Calculated properties

A 2D form of HgGeI$_4$ was studied in DFT-PBEsol, where its electron affinity equals 4.79 eV. Within DFT (LDA), a 2D form of InGaTe$_2$ (remark: doubtful) is found to have an electron affinity of 4.14 eV. Within PBE+U, a 2D form of CdNiCl$_4$ is found to have an electron affinity of 4.86 eV. Within DFT-PBEsol, a 2D form of Sb$_2$SeTe$_2$ is found to have an electron affinity of 4.29 eV. Within DFT (LDA), a 2D form of BO$_2$N (uniaxial ΔL/L$_0$ = +0.5% along the in-plane direction orthogonal to a shortest lattice vector) (remark: doubtful) is found to have an electron affinity of 7.47 eV. A sheet of ZrHf3S8 was studied in hybrid DFT (HSE06), where its electron affinity equals 4.94 eV. A 2D form of MoSSe (in-plane strain: +1%, biaxial) was studied in DFT-PBE (remark: doubtful), where its electron affinity equals 4.63 eV. A 2D form of gallium selenide (GaSe) (uniaxial ΔL/L$_0$ = -1.5% along the in-plane direction orthogonal to a shortest lattice vector) was studied in r²SCAN+D3(BJ)-ATM, where its electron affinity equals 3.47 eV. A 2D form of titanium dibromide (TiBr$_2$) was studied in r²SCAN+rVV10, where its electron affinity equals 4.26 eV. A 2D form of Bi$_2$BrICl$_4$ (in-plane strain: +0.5%, biaxial) was studied in RPBE (remark: doubtful), where its electron affinity equals 4.30 eV. Within PBE+rVV10L, a freestanding sheet of In₆TeSSe₄ (uniaxially strained in-plane by +3.2%, normal to a shortest lattice vector, remaining dimensions unchanged) (remark: doubtful) is found to have an electron affinity of 4.55 eV. Within DFT-PBEsol, a 2D form of molybdenum diselenide (MoSe$_2$) (uniaxial ΔL/L$_0$ = -1.2% along the in-plane direction orthogonal to a shortest lattice vector) is found to have an electron affinity of 3.76 eV. Within hybrid DFT (HSE06), a sheet of CdZnI4 is found to have an electron affinity of 3.56 eV. Within DFT-PBEsol, a sheet of Sb2Te3 is found to have an electron affinity of 4.29 eV. A 2D form of chromium(III) chloride (CrCl$_3$) (in-plane strain: +1.5%, biaxial) was studied in DFT (LDA), where its electron affinity equals 5.08 eV. Within hybrid DFT (HSE06), a 2D form of tin dioxide (SnO$_2$) (uniaxial ΔL/L$_0$ = +2% along the in-plane direction orthogonal to a shortest lattice vector) is found to have an electron affinity of 5.24 eV. A 2D form of ScAsSe$_2$Te (lattice fixed to that of ScSbSe$_2$Te) was studied in DFT (r2SCAN) (remark: doubtful), where its electron affinity equals 4.70 eV. Within DFT-PBEsol, a 2D form of palladium diselenide (PdSe$_2$) is found to have an electron affinity of 4.02 eV. Within PBE0@PBE, a 2D form of CdTeMoO$_6$ (uniaxial ΔL/L$_0$ = +3% along the in-plane direction orthogonal to a shortest lattice vector) is found to have an electron affinity of 3.95 eV. Within DFT (r2SCAN), a sheet of CaCdCl4 (+3% uniaxial strain in its plane, at right angles to a shortest lattice vector) is found to have an electron affinity of 3.77 eV. Within DFT-PBEsol, a 2D form of bismuth tellurochloride (BiTeCl) (uniaxially strained by +1.6% along a shortest lattice vector, transverse dimensions unchanged) (remark: doubtful) is found to have an electron affinity of 4.21 eV. Within DFT (LDA), a 2D form of ZrTiS$_6$ (in-plane strain: +4.5%, biaxial) (remark: doubtful) is found to have an electron affinity of 5.39 eV. Within DFT-PBE, a 2D form of In$_2$SeS (remark: doubtful) is found to have an electron affinity of 4.48 eV. A 2D form of ScSbTe$_3$ was studied in PBEsol+SOC (remark: doubtful), where its electron affinity equals 3.81 eV. Within DFT-PBE, a 2D form of BiSb$_3$Se$_4$Te$_2$ is found to have an electron affinity of 4.64 eV. Within PW91, a 2D form of WMoS$_2$Se$_2$ is found to have an electron affinity of 4.04 eV. A 2D form of HfZrTiSe$_6$ (in-plane strain: +0.75%, biaxial) was studied in hybrid DFT (HSE06), where its electron affinity equals 4.96 eV. Within DFT (LDA), a 2D form of In$_6$Se$_5$S is found to have an electron affinity of 4.56 eV. Within RPBE+U, a 2D form of chromium(III) oxychloride (CrOCl) (in-plane strain: +0.8%, biaxial) is found to have an electron affinity of 5.26 eV. A 2D form of Hf$_3$SeS$_5$ was studied in DFT-PBEsol, where its electron affinity equals 5.15 eV. A 2D form of SnBiSbTe$_4$ (in-plane strain: +3%, biaxial) was studied in PBE0@PBE, where its electron affinity equals 4.45 eV. Within DFT-PBEsol, a 2D form of Sb$_4$Se$_3$S$_3$ (remark: doubtful) is found to have an electron affinity of 3.88 eV.